We ran rVV10 on a 2D sheet of CaSb2O4 (C2/m) (1 layer) and found that its calculated band gap is 2.86 eV.
When Fe2Co2Ni3Au5 (Cm) is calculated with PBEsol, the E_f is 0.13 eV/atom.
We ran SCAN+rVV10 on lithium incorporated on the magnesium sublattice in MgC2O4 (P21/c) (1 in 4) and found that its net μ_spin per cell is 0.999 μB and its largest single-site spin moment (m_max) is 0.123 μB.
When Ga3Al4P6Sb (R3m) is calculated with r2SCAN, the unit-cell parameter a is 3.932 Å and the cell length c is 67.57 Å.
When a (1 0 0) slab of LaFeCoB2 (I-4m2) (7.3 Å film) is calculated with vdW-DF-C09, the WF is 3.74 eV.
When neutral magnesium on the titanium site in MgTi3C (Pm-3m) (40-atom cell, from the pure elements) is calculated with HSE06 (remark: doubtful: it includes the strain energy of another functional's geometry), the defect formation energy is 1.40 eV.
We ran GW (G₀W₀@r2SCAN) on a (0 1 0) slab of InGa4Sb5 (Imm2) (10.9 Å film) and found that its calculated E_g^dir is 1.399 eV.
When a neutral Se vacancy (6-fold site) in a sheet of Bi2SSe2 (35-atom cell) is calculated with r2SCAN (remark: doubtful), the VBM depth below vacuum is 5.79 eV.
We ran r2SCAN on Al substituting for B in a sheet of AgBSe2 (1 in 8) and found that its ΔE_sub is -1.72 eV.
When the (10-11) surface of ZrCr6Ge6 (P6/mmm) (3.8 Å film) is calculated with r2SCAN, the calculated band gap is 0.00 eV.
When LaY4GaSe4 (Cm) is calculated with N12, the DOS near E_F (about ±0.4 eV) is 0.404 states/eV per atom.
We ran HSE06 on tin incorporated on the germanium sublattice (next to 3 Hf and 6 Ru) in HfRuGe (Cc) (1 in 12) and found that its ΔE_sub is 1.12 eV.
When the (101) surface of Ca5PdAg4 (P4/mmm) (14.1 Å film) is calculated with r2SCAN+D3(BJ), the DOS near E_F (about ±0.2 eV) is 0.533 states/eV per atom.
When Os2Sb2TeS (P-1) is calculated with r2SCAN, the directional harmonic mean hole mass ⟨1/m_h*⟩⁻¹ is 0.641 mₑ and the energy of mixing ΔE_mix (reference states: OsSbTe and OsSbS, both in space group P21/c) is 59.44 meV/atom.
We ran vdW-DF on Ba substituting for Sr (4-fold site) in Sr9CaSi6 (C2/m) (1 in 18) (remark: doubtful: it includes the strain energy of another functional's geometry) and found that its ΔE_sub is 0.30 eV.
We ran PBEsol on a neutral iron vacancy defect in BaFe2F8 (C2) (33-atom cell, from the pure elements) (remark: doubtful) and found that its defect formation energy is 6.49 eV.
When Ca substituting for Lu in LuCuIn (P31m) (1 in 9) is calculated with HSE06, the DOS near E_F (about ±0.4 eV) is 0.334 states/eV per atom.
When N substituting for Se (site 3 of 4) in 6R-TaSe2 (R3m) (1 in 16) is calculated with rev-vdW-DF2, the DOS near E_F (about ±0.4 eV) is 0.542 states/eV per atom.
When a neutral boron interstitial in Co2Ge (P4/nmm) (24-atom cell) is calculated with WC, the DOS near E_F (about ±0.4 eV) is 1.053 states/eV per atom, the spin polarisation near the Fermi level is -33.73 %, the net μ_spin per cell is 10.17 μB and the largest single-site spin moment (m_max) is 1.226 μB.
When the (10-10) surface of Zr2CoGa3 (P63/mmc) (4.5 Å film) is calculated with r2SCAN, the WF is 3.72 eV.
We ran PET-MAD-S 1.6+D3(BJ) (machine-learned potential) on GaSeTe (P1) and found that its atomic volume is 27.0 Å^3/atom.
When strontium incorporated on the barium sublattice in BaYAgTe3 (Cmcm) (1 in 6) is calculated with PBEsol, the ΔE_sub is 0.38 eV.
When Cu substituting for Zn (site 1 of 3) in Mg2Zn5O7 (Imm2) (1 in 10) is calculated with PBEsol, the net μ_spin per cell is 1 μB and the largest single-site spin moment (m_max) is 0.555 μB.
When TiSnSi2O8 (Pmmm) is calculated with PBE0, the calculated band gap is 3.72 eV.
When Pt4CuSn (C2/m) is calculated with r2SCAN, the closest atom–atom distance is 2.687 Å.
When Y3Sn7 (Cmmm) is calculated with LDA, the DOS near E_F (about ±0.2 eV) is 0.399 states/eV per atom.
When the (110) surface of LaZnAl (Pnma) (7.9 Å film) is calculated with vdW-DF3-opt1, the DOS near E_F (about ±0.2 eV) is 0.820 states/eV per atom.
We ran MACE-MPA-0 (machine-learned potential) on yttrium incorporated on the barium sublattice in NaBa3RuO6 (R-3c) (1 in 12) (remark: not the ground state) and found that its ΔE_sub is -1.68 eV.
We ran HSE06 on BeAg2SnS4 (I-42m) and found that its E_f is -0.51 eV/atom.
When a neutral Ti-on-Zn antisite in Ti4Zn (I4/mmm) (25-atom cell, Ti-rich) is calculated with r2SCAN+D3(BJ), the defect formation energy is 0.78 eV.
When Zr4V3N7 (R3m) is calculated with HSE06, the E_f is -1.43 eV/atom.
When Cs3Rb2AuSb2 (R-3m) is calculated with PET-OMAD-S (machine-learned potential), the B_0 is 15 GPa.